First-principles data

Q: What does r2SCAN+rVV10 give for a hexagonal yttrium disilicide (10-11)/hexagonal calcium monophosphide (10-10) stack (remark: this method failed a lab check: work of separation)?
A: The work of interfacial separation is 1.32 J m⁻².

Q: What does r2SCAN+rVV10 give for R3m InSe(0001) on C2/m Al2O3(100)?
A: The work of interfacial separation is 0.27 J m⁻², the shortest interatomic distance across the interface is 3.20 Å and the interfacial dipole energy is -0.05 eV.

Task: estimate the r2SCAN+rVV10 result for a hexagonal titanium (10-11)/orthorhombic AlGaN2 (010) [wurtzite (10-10)] stack (remark: this method failed a lab check: work of separation).
Answer: work of interfacial separation 3.69 J m⁻²

Q: What does r2SCAN+rVV10 give for the silver (001)/rock salt-type vanadium nitride (110) interface?
A: The work of separation (WoS) is 1.98 J m⁻², the work of adhesion (capped at twice the metal surface energy) is 1.98 J m⁻², the contact angle (CA) is 58 ° and the equilibrium interface separation deq is 2.21 Å.

Task: estimate the r2SCAN+rVV10 result for a hexagonal niobium nitride (10-10)/orthorhombic AuSn4 (010) stack.
Answer: work of interfacial separation 1.05 J m⁻², shortest interatomic distance across the interface 2.26 Å and Φ(film) − Φ(substrate) 1.21 eV

Task: estimate the r2SCAN+rVV10 result for P6/mmm TaB2(10-11) on Pbcn V2C(010).
Answer: work of interfacial separation 4.03 J m⁻², shortest interatomic distance across the interface 1.65 Å and Φ(film) − Φ(substrate) 0.87 eV

Q: What does r2SCAN+rVV10 give for a triclinic HZO (001) [baddeleyite (001)]/polar orthorhombic zirconia (100) stack?
A: The work of interfacial separation is 3.44 J m⁻², the shortest interatomic distance across the interface is 2.15 Å and the interfacial dipole energy is 0.01 eV.

Q: What does r2SCAN+rVV10 give for the AgMg (110)/boron nitride (0001) (layered boron nitride type) interface (remark: this method failed its lab check)?
A: The work of separation (WoS) is 0.31 J m⁻², the work of adhesion (capped at twice the metal surface energy) is 0.31 J m⁻² and the contact angle (CA) is 136 °.

Task: estimate the r2SCAN+rVV10 result for Sb(0001) on Zr-ended ZrB2(0001) (aluminium diboride structure).
Answer: work of separation (WoS) 1.97 J m⁻², contact angle (CA) 0 ° and equilibrium interface separation deq 2.43 Å

Task: estimate the r2SCAN+rVV10 result for an orthorhombic Bi2TeO6 (110)/orthorhombic indium(I) iodide (111) stack.
Answer: work of interfacial separation 0.82 J m⁻², shortest interatomic distance across the interface 2.02 Å and interfacial dipole energy -0.12 eV

Task: estimate the r2SCAN+rVV10 result for a cubic V3Sn (100)/hexagonal LaZn5 (11-21) stack.
Answer: work of interfacial separation 2.89 J m⁻², shortest interatomic distance across the interface 2.63 Å and Φ(film) − Φ(substrate) 0.80 eV

Task: estimate the r2SCAN+rVV10 result for a rhombohedral LaCuO2 (01-12)/trigonal lanthanum oxysulfide (01-11) stack.
Answer: work of interfacial separation 0.99 J m⁻², shortest interatomic distance across the interface 2.43 Å and interfacial dipole energy -0.37 eV